Simulation summary

At the r2SCAN meta-GGA level, Ni7GaB2 (space group I4/mmm) shows a states at the Fermi level per eV per atom of its element (Ni 3d) of 0.68, a states at the Fermi level per eV per atom of its element (Ga 4s) of 0.10, a states at the Fermi level per eV per atom of its element (Ga 4p) of 0.14 and a states at the Fermi level per eV per atom of its element (B 2p) of 0.13.